formula & space group & case & functional & remark & result & experimental value \\
\hline
rhombohedral LaCuO$_3$ & - & arsenic substitutional on copper, 12.5% As & r²SCAN & - & unit-cell edge length a 5.517 angstrom; c-axis lattice parameter 13.21 angstrom; ⟨d$_{NN}$⟩ (dopant site, 6-fold coordination) 1.829 angstrom; atomic volume change ΔΩ/Ω$_0$ 1.404 % & - \\
L10 FeNi & P4/mmm & - & GGA-PBEsol & - & unit-cell edge length a 2.473 angstrom; c-axis lattice parameter 3.525 angstrom; mass density 8.823 g cm⁻³; average nearest-neighbor distance 2.473 angstrom; minimum interatomic distance 2.473 angstrom & a = 2.533, c = 3.582 Å (tetrataenite, tetraauricupride type, primitive tetragonal cell, Z=1); FeNi (tetrataenite, P4/mmm): density = 8.28 g/cm³ \\
lead(IV) sulfide & Pa$\bar{3}$ & - & r²SCAN & - & unit-cell edge length a 6.927 angstrom & - \\
CaY$_2$Pd & P4/mmm & scandium substitutional on yttrium, 1 in 16 & r²SCAN & - & unit-cell edge length a 3.549 angstrom; c-axis lattice parameter 9.335 angstrom; ⟨d$_{NN}$⟩ (dopant site, 13-fold coordination) 3.423 angstrom; atomic volume change ΔΩ/Ω$_0$ -0.939 % & - \\
hafnium disilicide & C2/c & beryllium substitutional on silicon (next to 4 Hf and 4 Si), 1 in 20 & r²SCAN & - & unit-cell edge length a 3.652 angstrom; length of lattice vector b 14.53 angstrom; c-axis lattice parameter 3.629 angstrom; ⟨d$_{NN}$⟩ (dopant site, 8-fold coordination) 2.647 angstrom; atomic volume change ΔΩ/Ω$_0$ -0.783 % & - \\
isoferroplatinum (FePt$_3$) & - & germanium substitutional on platinum, 1 in 24 & GGA-PBEsol & not the ground state & unit-cell edge length a 3.857 angstrom; ⟨d$_{NN}$⟩ (dopant site, 12-fold coordination) 2.720 angstrom; atomic volume change ΔΩ/Ω$_0$ -0.079 % & - \\
WMoRh$_2$Co$_4$ & Amm2 & - & r²SCAN & - & unit-cell edge length a 4.213 angstrom; length of lattice vector b 5.237 angstrom; c-axis lattice parameter 9.053 angstrom & - \\
Sc$_2$GeSe$_4$ & I4$_1$/amd & - & r²SCAN & - & unit-cell edge length a 7.993 angstrom; c-axis lattice parameter 11.31 angstrom & - \\